Sn diffusion along the Σ5(210)[001] STGB in fcc Ir by DFT-PBEsol (remark: the same calculation in r2SCAN missed its lab check) -> segregation energy from its most stable site in bulk Ir (negative if bound) -1.10 eV